First-principles data

| formula | symmetry | case | theory | remark | density of states N(E) averaged over approximately EF ± 0.2 eV [states/eV per atom] |
|---|---|---|---|---|---|
| V2WB6 | P6/mmm, hexagonal | (10-10) face, 9.0 Å thick film | PBEsol | doubtful | 0.559 |
| TaIr2Cu | I4/mmm, tetragonal | (1 0 0) face, 7.9 Å thick film | rev-vdW-DF2 | doubtful | 0.773 |
| HfCuZn | P-6m2, hexagonal | (11-20) face, 6.4 Å thick film | PBEsol | - | 0.876 |
| Ba3Au3Ag2 | Cmcm, orthorhombic | (1 1 0) face, 8.8 Å thick film | LDA | - | 0.519 |